- NiMoSi2 (P4/nmm): OFR2 average DOS within approximately ±0.2 eV of the Fermi level 0.233 states/eV per atom